DFT results

MACE-MPA-0 (machine-learned potential) predicts that Sr2AgZn in Fm-3m, no. 225 has a bulk modulus of 23 GPa. rVV10 predicts that HfSn2Se4Te2 in C2/m has a bulk modulus of 24 GPa. PET-OMat-S (machine-learned potential) predicts that MoMn2Pt in P4/mmm, no. 123 has a bulk modulus of 110 GPa. PBEsol gives Ti2Ni5Pd in I4/mmm a bulk modulus of 214 GPa.